First-principles data

## bare hexagonal La2O3(0001), F atom (bonded to 3 La of the surface) of reacted SF6 (split into F4S (on La) and 2 × F (on La)), coverage 0.83 per nm²
PBEsol ΔSCF on r2SCAN+rVV10 geometries results
remark: not checked against measurements; other products may be lower; a little less sure, as it converged slowly
E_B(F 1s) − E_B(F 1s, F bonded to S in SF6 gas): -6.60 eV

## polar Pca2_1 Hf0.5Zr0.5O2(001) slab between the O faces of two IrO2(100) electrodes shorted together, 10 cation planes thick, ordered alloy, rutile IrO2 strained to fit the film, abrupt single-domain model, polarization counted from cubic fluorite
RPBE on r2SCAN+rVV10 geometries results
remark: the same calculation in HSE06 missed its lab check; the film became distorted at an interface
n-type Schottky barrier with polarisation pointing away from the interface: 3.26 eV
electron barrier Φ_e at the interface with positive bound polarization charge: 1.36 eV
hole Schottky barrier height with polarization pointing away from the interface: 0.87 eV
Φ_p (P pointing toward the interface): 2.77 eV

## inward diffusion of N at the Si/Ti-terminated C54-TiSi2(131) surface, axes a < b < c, the most weakly bound atom of an adsorbed layer of 5.4 N atoms/nm² (4 per cell), with the others left on the surface, from its most stable site up to 2.15 Å deep to that 2.15 to 4.3 Å deep
rev-vdW-DF2 results
remark: not checked against measurements; metastable, as a structure with a displaced host atom lies lower
overall ΔE‡ (no ZPE correction): 2.03 eV
ΔE_ZPE (transition state minus initial state): -0.02 eV
prefactor of the rate constant at 300 °C: 7.7e+12 s⁻¹

## AlH3(N(CH3)3) adsorbed on Al/Sc-terminated Al3Sc(111) precovered with 2.5 Me-amd per nm², 2.03 nm² cell, Me-amd: N,N'-dimethylacetamidinate
r2SCAN+rVV10//rev-vdW-DF2 results
remark: the same calculation in rev-vdW-DF2 missed its lab check on clean surfaces; the layer rearranges into a higher form than its reference, and a lower one may exist; it may split as it lands
ΔE_ads (negative for stable adsorption): -1.09 eV

## S-site-doped 2H-MoS2 (P63/mmc) with an atomic ratio Br/(S + Br) of 1.56% (5.8×10²⁰ cm⁻³), layered bulk, q = 0 dopants in a periodic supercell, cell fixed at the host r2SCAN+rVV10 lattice, dopant site m, spin-orbit coupling not included
TASK on r2SCAN+rVV10 geometries results
remark: not checked against measurements; another form is close in energy, and other methods may prefer it
atom-projected weight of Br at the conduction band edge E_C: 1.3 %
E_c(minority spin) − E_c(majority spin): -0.023 eV

## amorphous Ga-Zn oxide (Ga:Zn = 1:5), Ga atom (bonded to 4 O; 2.86 Å from the defect) at an O vacancy holding one H (charge -1; as H on metal; the missing O was bonded to 2 Ga and 1 Zn; nearest metals Ga at 1.6 Å, Zn at 2.0 Å, Ga at 2.9 Å, Zn at 3.0 Å and Zn at 3.3 Å)
r2SCAN results
remark: such values missed their lab check; a learned potential made the glass; metals trap two of the electrons, and in HSE06 such forms are almost never as stable as charge +1; the sign means little, as η is near 1
⁷¹Ga QCC (C_Q): -23.5 MHz
quadrupolar asymmetry: 0.92

## NaCl [Fm-3m], tensile loading in the [111] direction, uniaxial stress state
r2SCAN results
remark: past the first instability in r2SCAN
d_min(Na–Cl) at peak stress (neighbor pairs of the unstrained lattice): 3.37 Å
longest Na-Cl distance at maximum stress among pairs that are neighbours in the undeformed lattice: 3.37 Å

## elementary step IrCl(CO)3* → Ir(CO)3* + Cl* on the Ir-precovered (19.1 per nm²) Si-terminated IrSi(011) surface, axes b < a < c, 1.57 nm² surface supercell
harmonic transition-state theory on rev-vdW-DF2 results
remark: this method missed its lab check on clean surfaces' barriers; may be too fast, as any rise to the separated fragments isn't counted
reactive sticking coefficient at 300 °C (log10): 0.0

## amorphous In-Ga oxide (In:Ga = 1:2), Ga atom (neighbours O at 1.79, 1.83 and 1.88 Å; H at 1.65 Å; nearest metal Ga at 2.96 Å; 1.65 Å from the defect) at an O vacancy holding two H (charge +2; as one H on metal and a hydroxyl; the missing O was bonded to 2 Ga; nearest metals Ga at 1.8 Å, Ga at 2.0 Å, Ga at 2.7 Å, In at 3.3 Å and In at 3.5 Å)
LAK ΔSCF on r2SCAN geometries results
remark: not checked against measurements; a learned potential made the glass; without the cell's charged background, about 0.2 eV higher per unit of positive charge
ΔBE(Ga 2p) relative to the Ga mean in the defect-free film: 0.52 eV

## clean AlN(10-10), reaction NH2N(CH3)2(g) → NH2* + N(CH3)2* (dissociative adsorption; NH2 goes to the N atom and N(CH3)2 to the Al atom) at two top atoms that face each other across a trough (bare Al and bare N), 1.23 nm² cell
transition-state theory on RPBE//r2SCAN+rVV10 results
remark: r2SCAN+rVV10 missed its lab check on barriers
base-10 logarithm of the forward reaction rate (s⁻¹ per vacant site) for the gaseous reactant at 1 Torr and 1100 °C: -1.0
base-10 logarithm of the forward reaction rate (s⁻¹ per vacant site) for the gaseous reactant at 1 Torr and 1350 °C: -0.5
base-10 logarithm of the forward reaction rate (s⁻¹ per vacant site) for the gaseous reactant at 1 Torr and 1600 °C: -0.1
log10 k for the surface reaction of the adsorbed reactant (k in s⁻¹, 1100 °C): 6.9
log10 k for the surface reaction of the adsorbed reactant (k in s⁻¹, 1350 °C): 8.1
log10 k for the surface reaction of the adsorbed reactant (k in s⁻¹, 1600 °C): 9.1

## HfO2:La (Pca2₁, 6.25% cation-site substitution, 1.56% of O sites vacant for charge balance), film orientation (001), biaxial strain -1%, one Hf30La2O63 SQS, switching path: uniform, via Pbcm, oxygen through the cation planes
PBEsol results
remark: not checked against measurements
ferroelectric switching energy barrier: 151.4 meV per formula unit
ΔE(reversed − initial), same dopant site occupancy: 4.8 meV per formula unit
half of the polarisation reversal 2P_s along the c-axis: 66.1 μC cm⁻²

## chlorine interstitial (Cl_i) in amorphous InGaZnO4
DD-PBE0 results
remark: a learned potential made the glass; not checked against measurements; a lower hop is often missed; one hop doesn't show how mobile it is
σ over sites of the minimum single-hop migration barrier, Cl at q = -1: 0.67 eV